Computed values

## Ga₂NAs in R3m, (11-20) surface, 3.6 Å film
r2SCAN+rVV10 results
E_vac − E_CBM: 3.35 eV

## BaSrCrO₄ in P2₁/m, (010) surface, 14.4 Å film
r2SCAN+rVV10 results
magnetization M: 0.29 Bohr magnetons per atom

## LiH₃N₃C₃O₃Cl in R3m
vdW-DF2 results
calculated widest band gap in the vicinity of the Fermi level: 4.673 eV
calculated highest occupied to lowest unoccupied eigenvalue gap: 4.673 eV

## Mo₄Al₃ in I4/mmm
HSE results
density of electronic states g(E) within roughly 0.4 eV on either side of the Fermi level: 0.385 states/eV per atom

## Li₂BaAs₂ in I4/mmm
r²SCAN results
a: 4.547 Å
c-axis length: 10.67 Å

## Ag₂CoSn₃Se₈ in R-3m
LDA results
density of electronic states g(E) within roughly 0.4 eV on either side of the Fermi level: 0.272 states/eV per atom
maximum local spin moment: 0.000 Bohr magnetons

## orthorhombic Co₂Si, Ni_Si, 1 in 8
GGA-PBEsol results
density of electronic states g(E) within roughly 0.4 eV on either side of the Fermi level: 1.076 states/eV per atom
spin polarization around the Fermi energy: -20.07 %
total spin magnetic moment of the cell: 8.869 Bohr magnetons
maximum local spin moment: 0.932 Bohr magnetons

## LaCo₄B₄ in P4₂/n, Lu_La, 1 in 4
GGA-PBEsol results
substitution energy E_sub: -0.58 eV

## Mg₂ZnSSe₂ in Cmc2₁, Cu_Zn, 1 in 8
HSE results
calculated widest band gap in the vicinity of the Fermi level: 2.171 eV
calculated highest occupied to lowest unoccupied eigenvalue gap: 1.114 eV
total spin magnetic moment of the cell: 1 Bohr magnetons
maximum local spin moment: 0.520 Bohr magnetons

## K₂AsPH₂ in P1
GGA-PBEsol results
remark: doubtful: the cell and its end members may not have kept one structure
mixing enthalpy with respect to P1 KPH and P1 KAsH: 7.931 meV/atom

## SrCaGe in P31m, La_Sr, 1 in 9
GGA-PBEsol results
substitution energy E_sub: 0.16 eV

## CsLiCdTe₂ in I-4m2, (100) surface, 4.6 Å film
N12-SX results
E_vac − E_CBM: 2.07 eV

## AgSCO₃F₃ in R-3, 2D sheet, 1 layer
rev-vdW-DF2 results
E_form: -1.26 eV atom⁻¹

## RuIn₃ in P4₂/mnm, (100) surface, 10.5 Å film
vdW-DF3-opt2 results
remark: doubtful: it includes the strain energy of another functional's geometry
specific surface energy: 1.50 J m-2

## Ir₃Cu₄Al₃ in P2/m
r²SCAN results
atomic volume: 13.7 Å3/atom

## MgScCu₄ in F-43m, neutral Va_Mg, 48-atom cell, from the pure elements
PET-MAD-S 1.6 (machine-learned potential) results
formation energy: 1.74 eV

## Ba₃SrTa₂O₉ in P-3m1, Y_Ta, 1 in 4
r2SCAN+rVV10 results
substitution energy E_sub: 4.90 eV

## Ta₅Mo in P4/mmm, (110) surface, 4.6 Å film
PBEsol+DMFT results
max. long-lived d moment (PM state): 0.125 Bohr magnetons
largest instantaneous d-shell moment m_inst: 1.752 Bohr magnetons
effective mass enhancement: 1.017

## AgMnInTe₃ in P1, neutral Teᵢ, 36-atom cell
HSE results
calculated widest band gap in the vicinity of the Fermi level: 1.240 eV
calculated highest occupied to lowest unoccupied eigenvalue gap: 1.240 eV
total spin magnetic moment of the cell: 0.000 Bohr magnetons
maximum local spin moment: 4.476 Bohr magnetons

## ZnBr₂, neutral Zn_Br in a sheet, 36-atom cell, Zn-rich
GGA-PBEsol results
formation energy: 2.11 eV

## W₄Mo₃CrC₈ in Amm2
BLYP results
density of electronic states g(E) within roughly 0.4 eV on either side of the Fermi level: 0.225 states/eV per atom

## VCd₃Ga₃ in R-3m
PET-MAD-S 1.6 (machine-learned potential) results
bulk modulus B_0: 80 GPa

## HfPtCuIn in F-43m, (110) surface, 4.6 Å film
GGA-PBEsol results
specific surface energy: 1.54 J m-2

## NbW₄CrN₆ in P-6m2, neutral Va_N (next to 6 W), 48-atom cell, from the pure elements
OFR2 results
remark: not the ground state; doubtful: it includes the strain energy of another functional's geometry
formation energy: 0.56 eV